[PBEsol on HSE06 geometries] zinc-blende InP (F-43m), O on P's site next to S on P's site, charge +1, spin 1/2, about Cs symmetry, nucleus: S with 4 In at 2.63 to 2.72 Å, part of the defect, 2.72 Å from the atom with the most spin (remark: this charge is never the stable one): ³³S NQCC = 2.51 MHz, spin-up minus spin-down electron count in the atom's Voronoi cell = 0.026 electrons
[DD-PBE0 on HSE06 geometries] wurtzite AlN, Be substituting for Al paired with S substituting for N, charge +1, spin 1/2, about Cs symmetry, nucleus: S with 1 Be at 2.04 Å and 3 Al at 2.21 to 2.30 Å, part of the defect, 3.11 Å from the atom with the most spin: ³³S NQCC = -2.39 MHz, spin-up minus spin-down electron count in the atom's Voronoi cell = 0.035 electrons
[r2SCAN on HSE06 geometries] BN (F-43m), C on N's site next to S on N's site, charge +1, spin 1/2, about Cs symmetry, nucleus: S with 4 B at 1.79 to 1.81 Å, part of the defect, 2.5 Å from the atom with the most spin: ³³S NQCC = -6.04 MHz, spin-up minus spin-down electron count in the atom's Voronoi cell = 0.086 electrons
[DD-PBE0 on HSE06 geometries] monoclinic HfO2, Mg substituting for Hf paired with S substituting for O, charge -1, spin 1/2, on the O site with 3 Hf at a mean 2.08 Å, about C1 symmetry, nucleus: S with 1 O at 2.31 Å, 1 Mg at 2.36 Å and 3 Hf at 2.47 to 2.88 Å, part of the defect and with the most spin (remark: this charge is never the stable one): ³³S NQCC = -33.6 MHz, spin-up minus spin-down electron count in the atom's Voronoi cell = 0.487 electrons
[r2SCAN on HSE06 geometries] diamond (C), Be on a lattice site paired with S on a lattice site, charge -1, spin 1/2, about Cs symmetry, nucleus: S with 3 C at 1.70 to 1.78 Å and 1 Be at 1.76 Å, part of the defect and with the most spin: ³³S NQCC = 25.0 MHz, spin-up minus spin-down electron count in the atom's Voronoi cell = 0.256 electrons
[PBEsol on HSE06 geometries] α-quartz SiO2 (P3221), C on Si's site next to S on O's site, charge -1, spin 1/2, about C1 symmetry, nucleus: S with 1 Si at 1.97 Å, part of the defect, 3.05 Å from the atom with the most spin (remark: a lower, rearranged state exists): ³³S NQCC = -16.2 MHz, spin-up minus spin-down electron count in the atom's Voronoi cell = 0.009 electrons